Calculated properties

Within rev-vdW-DF2, the CH3N(CH3)CH2C(CH3)(O)O/Cu(111) adsorption system is found to have a shortest O–Cu bond length between adsorbate and surface of 1.95 angstrom, a C–N bond distance in the adsorbate of 1.48 angstrom, a longest intra-adsorbate C-C bond length of 1.56 angstrom and a d_max(C-O) within the adsorbate of 1.43 angstrom.
The reaction MoO2Cl2 → MoOCl2* + O* at a full inhibitor layer of butanethiol (bound by BuSH → C4H9S* + ½ H2; 5.7 per nm²) on bare (0001) face of ruthenium (1.57 nm² cell) was studied in optB88-vdW//r2SCAN+rVV10 (remark: not checked against measurements; the inhibitors move aside, over an unknown barrier), where its E(adsorbed products) − E(separated reactants) equals -0.64 eV.
Within PBEsol on HSE06 geometries, the model's only Hf atom bonded to seven O and one H in the amorphous HfO2 in a stack of HfO2 on Ga-terminated GaAs(001) (remark: atoms' shifts narrowly missed their lab check; one small model of the interface; the frozen core made Hf's shifts 21% too large in test molecules) is found to have a hafnium 4f core-level binding-energy shift (initial state) from the average over the amorphous HfO2 interior of 0.05 eV.
Within HSE06, a vacancy of Ga next to a vacancy of N in wurtzite GaN (P63mc) (net spin 0 μB at charge 0 and 1 μB at charge -1) (remark: a lower electronic state was found; such energies were too low in their lab check) is found to have a vertical emission energy for radiative capture of an electron by the defect in charge state 0 of 0.34 eV and a vertical optical ionization energy, hole to the valence band, initial charge state 0 of 2.88 eV.
the gas-phase reaction RuF6 → RuF5 + F was studied in CCSD(T)//PBE0-D3(BJ) (remark: not checked against measurements), where its bond dissociation enthalpy (BDE) at 298 K equals 153.3 kJ/mol.
an O vacancy with added H near the interface of SiO2 on the polar faces of 4H-SiC (0.9 Å into the amorphous SiO2 from interface 1, the Si face, (0001), of 4H-SiC against SiO2) was studied in r²SCAN (remark: one site in one model; the passivant doesn't stay bonded at the defect; not checked against measurements), where its binding energy (positive if bound) relative to interstitial H 4.1 Å into the amorphous SiO2 (Fermi level at mid-gap of 4H-SiC) equals 1.25 eV and its binding energy (positive if bound) relative to interstitial H 4.1 Å into the amorphous SiO2 (Fermi level at the CBM of 4H-SiC) equals 1.55 eV.
Within r2SCAN+rVV10, a freestanding polar orthorhombic (Pmn2_1) HfO2 (101) slab with 8 cation layers (indexed on a 3.4 × 5.1 × 3.8 Å cell, bare, faces named by its polarization as cut) (remark: not checked against measurements; the film left that phase as it relaxed, and what it became depends on the search) is found to have a cation sublattice layer spacing L7–L8 (L1 at the positive face of the polarization P) of 2.533 angstrom.
An O atom (bonded to 1 Ga and 3 Zn; to 1 In and 3 Zn without the defect; 2.50 Å from the defect) at an O vacancy (charge 0; the missing O was bonded to 2 In and 1 Ga; nearest metals Ga at 1.1 Å, In at 2.0 Å, In at 3.0 Å, Zn at 3.2 Å and In at 3.6 Å) in amorphous InGaZnO4 cooled from the melt at 270 K/ps was studied in LAK on r2SCAN geometries (remark: such values missed their lab check; a learned potential made the glass; includes a lasting rearrangement of the glass), where its ¹⁷O quadrupole coupling C_Q (eQV_zz/h) equals 1.56 MHz.
Within rev-vdW-DF2, AlH3Cl on the mixed aluminum/iridium-terminated IrAl (110) surface (remark: a bond is so stretched that an adsorbate may be little more than its pieces) is found to have a shortest Al–Ir bond length between adsorbate and surface of 2.56 angstrom, a shortest bond from adsorbate Al to surface Al of 2.90 angstrom, a shortest Cl–Al bond length between adsorbate and surface of 2.53 angstrom, a shortest H–Ir bond length between adsorbate and surface of 1.64 angstrom, an Al–Cl bond distance in the adsorbate of 2.25 angstrom and a d_max(Al-H) within the adsorbate of 2.02 angstrom.
(Al, F) co-doped rutile TiO2 with 1 Al replacing Ti and 1 F replacing O in 8 formula units (lowest arrangement found, (101) film clamped to the lattice of MoO2, space group P1, the ideal rutile cell's axes) was studied in PBEsol (remark: not checked against measurements; functionals disagree on how polar it is; for one orientation of the dopants; the cell is polar, so this may be a frozen ferroelectric's response; undoped rutile TiO2 comes out much too soft; includes local shifts around the defects), where its ionic polarization calculated from formal charges equals 17.7 μC/cm2.
Within r2SCAN+rVV10, one Ca atom on free-standing monolayer 1H-MoS2 with one S vacancy in the upper face (remark: not checked against measurements; an electronic state is unsure) is found to have an E_a for penetration of the sheet from above, from the landing site of 7.48 eV and a through-sheet diffusion barrier from below, starting at the landing site of 6.33 eV.
An In atom (neighbours O at 2.06, 2.14, 2.16, 2.21 and 2.26 Å; nearest metal Zn at 3.03 Å; 2.11 Å from the defect) at an O vacancy (charge +1; the missing O was bonded to 1 In, 1 Ga and 2 Zn; nearest metals Zn at 1.8 Å, Zn at 2.1 Å, In at 2.1 Å, Ga at 2.4 Å and Zn at 3.5 Å) in In-Ga-Zn oxide (amorphous, 1:1:2 metal atomic ratio) was studied in LAK on r2SCAN geometries (remark: a learned potential made the glass; it may ionize in a larger cell; this form is never the stable one in HSE06), where its atomic s spin population ρ_s in the PAW sphere equals 0.006 electrons, its p-orbital spin population in the atom's PAW sphere equals 0.003 electrons and its d-orbital spin population in the atom's PAW sphere equals 0.002 electrons.